| crystal | space group | case | method | V/N [A^3/atom] |
|---|---|---|---|---|
| cobalt platinum nickel silicide CoPtNi2Si4 | Pm | - | r2SCAN | 12.6 |
| PbGeF2I2 | R-3m | - | LDA | 24.1 |
| yttrium lutetium aluminum oxide YLuAl2O6 | I-42m | P = 20 GPa | PBE+SOC | 9.4 |
| β-Sn3N4 | - | - | LDA | 15.9 |
| strontium titanium ruthenium oxide Sr2TiRuO6 | P4/mmm | - | SevenNet-0 (machine-learned potential) | 12.4 |
| B4N3Sb | Pmm2 | - | LDA | 13.0 |
| ordered Hf0.5Ti0.5VN2 | P2/m | +1% biaxial strain parallel to (001) | MACE-MPA-0 (machine-learned potential) | 9.7 |
| GaTaAs2Br2 | Pm | at 1 GPa | PET-MAD-S 1.6+D3(BJ) (machine-learned potential) | 22.8 |
| magnesium manganese zinc nitride MgMnZnN3 | Cc | +2.4% biaxial strain parallel to (100) | PET-OMat-S (machine-learned potential) | 12.1 |
| scandium indium aluminum nitride ScInAlN3 | Cc | - | PBE | 13.5 |
| Hf3C2 | P63/mmc | at 3 GPa | SevenNet-0 (machine-learned potential) | 15.3 |
| ordered ZnS0.8Te0.2 | I-4m2 | - | SevenNet-l3i5 (machine-learned potential) | 22.0 |